Q: What does r2SCAN with a full core hole give for an O atom (neighbours Ga at 1.93 Å (which has 5 O), Ga at 1.99 Å (5 O), In at 2.26 Å (6 O), In at 2.27 Å (6 O); 1.67 Å from the defect) at an O vacancy (charge +2; the missing O was bonded to 3 Ga; nearest metals Ga at 1.6 Å, Ga at 2.1 Å, Ga at 2.7 Å, Ga at 2.7 Å and In at 3.2 Å) in a-InGaZnO4 cooled at a rate of 3 × 10¹² K/s (remark: such values missed their lab check; a learned potential made the glass; includes a lasting rearrangement of the glass)?
A: The oxygen K-edge absorption threshold shift ΔE relative to the same atom in the absence of the defect is 0.29 eV and the shift in the center of gravity of the O K-edge absorption relative to the same atom without the defect is 0.20 eV.